Calculated properties

* skutterudite Co2Ge3S3 (01-12) [R-3, #148], S termination above Ge, from the bulk band edges: HSE06 ionization energy 5.00 eV
* PdS4U2 (121) [Fdd2, #43], S termination above Pd2US, from the bulk band edges: r2SCAN ionization energy 4.23 eV
* Ag2CuF7Fe (11-1) [C2/c, #15], F termination above F and F, from the bulk band edges: r²SCAN+U ionization energy 7.28 eV
* Ca4MgTe5 (10-14) [R-3m, #166], Te (out of CaTe) termination above Ca (out of CaTe), Te (out of CaTe), Ca (out of CaTe) and MgTe, from the bulk band edges: HSE06 ionization energy 5.77 eV